crystal; space group; system; method; remark; result
InKO2; R-3m; -; HSE06; -; "calculated Eg (direct) 3.87 eV; calculated Eg (with SOC) 3.73 eV"
rhombohedral perovskite AlBiO3(10-14) slab; -; -; r2SCAN+rVV10; -; γ_surf 1.5 J/m2
Na12Nb4O17; Cm; -; r2SCAN; -; "hole self-trapping energy 1.44 eV; self-trapped hole (STH) level above Ev 2.91 eV"
CoBaN; P4/mmm; -; r2SCAN; -; calculated band gap 0.0 eV
Bi15Co13Zr15; Imm2; -; r2SCAN; -; "density ρ 9.94 g/cm³; energy relative to competing phases 39 meV atom⁻¹; crystal binding energy relative to isolated atoms 4.60 eV per atom; electronic DOS g(EF) 0.20 per eV per atom"
Ta3In2S6; R32; -; r2SCAN+rVV10; -; "density ρ 6.79 g/cm³; energy relative to competing phases 10 meV atom⁻¹; crystal binding energy relative to isolated atoms 5.51 eV per atom; electronic DOS g(EF) 0.24 per eV per atom"
W6OBr3Cl7(01-15) slab; R32; -; r2SCAN+rVV10; perhaps lowered by a distortion; γ_surf 0.9 J/m2
NdLiSe2(0001) slab; R-3m; -; r2SCAN+rVV10; -; γ_surf 0.4 J/m2
PdNi3(001) slab; P4/nmm; sites: 1; RPA, on RPBE's structures; -; H adsorption energy (RPA) -0.22 eV
TiScP2(10-14) slab; R-3m; slab: large; learned potential, on a structure that it relaxed and DFT didn't; -; "H adsorption energy from a machine-learned potential (geometry optimized with that potential, not DFT) 0.67 eV; E_ads of CO (MLIP energy and geometry, no DFT relaxation) -0.69 eV; machine-learning force field (MLFF) ΔE_ads(H) − ΔE_ads(CO) after MLFF relaxation with no DFT refinement 1.36 eV"
PbHf15O32; P1; (10-1) surface; r2SCAN; -; γ_surf 1.5 J/m2
Bi3CuP3O12Cl; P21/m; -; HSE06; -; formation energy -1.8 eV per atom
kesterite ZnCu2SiS4; I-4; interstitial H atom; the study of a defect (r2SCAN, against HSE06's band edges); -; energy of formation of the defect with the Fermi energy at the gap centre, in the growth limit that favours it 2.06 eV
Be10Zn3S13; P63; -; r2SCAN; -; calculated Eg (direct) 4.36 eV
NaCaMnV2P3O12; C2/c; -; r2SCANh; -; net magnetization 0.0 μB/atom
Zn3CdO4(210) slab; Pmn21; -; r2SCAN+rVV10; -; γ_surf 1.2 J/m2
HfMn2K3O6; C2; -; r2SCAN+U; -; formation energy -2.3 eV per atom
ZnMgTeSe; R3m; -; HSE06; -; calculated band gap 2.2 eV
Mg2Sn2P2Te; R-3m; -; r2SCAN+rVV10; -; net magnetization 0.0 μB/atom
SnIn2CdP4; I-4; -; r2SCAN+rVV10; -; "shear modulus 32 GPa; modulus of elasticity in tension 84 GPa"
Tl2OsO6; P42/mnm; -; r2SCAN; -; "average surface energy of the equilibrium crystal shape 0.29 J/m2; Wulff area fraction of the main facet family 76 %; flatness of the Wulff construction 1.31; particle elongation (Gibbs–Wulff construction) 1; Wulff shape sphericity Ψ 0.87; ΔEf (5 nm particle) -0.845 eV per atom"
Sn4TiO10; P-1; -; r2SCAN; -; "density ρ 6.43 g/cm³; energy relative to competing phases 21 meV atom⁻¹; crystal binding energy relative to isolated atoms 5.21 eV per atom"
chalcopyrite BeSiAs2; I-42d; -; HSE06+D3; -; formation energy -0.3 eV per atom
VKO3(100) slab; P4mm; -; r2SCAN+rVV10; -; γ_surf 0.6 J/m2